Computed values

r2SCAN run on an extra Li atom in amorphous Al3O3N, charge +1, mean over cells' lowest sites (remark: this method missed its lab check; a learned potential made the glass) finished: shortest interatomic distance from Li = 1.90 Å
r2SCAN run on an extra Li atom in amorphous Ga2O3, charge +1, mean over cells' lowest sites (remark: this method missed its lab check; a learned potential made the glass) finished: shortest interatomic distance from Li = 1.89 Å
r2SCAN run on Li atom inserted into amorphous AlN, net charge +1, mean of per-cell minimum-energy sites (remark: this method missed its lab check; a learned potential made the glass) finished: shortest interatomic distance from Li = 1.90 Å
r2SCAN run on Li atom inserted into amorphous Zr2Al2O7, net charge 0, mean of per-cell minimum-energy sites (remark: this method missed its lab check; a learned potential made the glass; charge or spin leaves the guest in some cells) finished: shortest interatomic distance from Li = 1.92 Å
r2SCAN run on Li atom inserted into amorphous Si2N2O, net charge 0, mean of per-cell minimum-energy sites (remark: this method missed its lab check; a learned potential made the glass; an electronic state is unsure; the guest binds to a flaw of the glass in some cells; charge or spin leaves the guest in some cells) finished: shortest interatomic distance from Li = 1.89 Å
r2SCAN run on Li atom inserted into amorphous Si4O5N2, net charge 0, mean of per-cell minimum-energy sites (remark: this method missed its lab check; a learned potential made the glass; charge or spin leaves the guest in some cells) finished: shortest interatomic distance from Li = 1.96 Å
r2SCAN run on Li atom inserted into amorphous WO3, net charge +1, mean of per-cell minimum-energy sites (remark: this method missed its lab check; a learned potential made the glass) finished: shortest interatomic distance from Li = 1.91 Å
r2SCAN run on interstitial Li in a-C:H (36 at.% H), net charge +1, mean of per-cell minimum-energy sites (remark: this method missed its lab check; the glass is a bond-switching model) finished: shortest interatomic distance from Li = 2.12 Å
r2SCAN run on Li atom inserted into amorphous ZnSnO3, net charge +1, mean of per-cell minimum-energy sites (remark: this method missed its lab check; a learned potential made the glass) finished: shortest interatomic distance from Li = 1.91 Å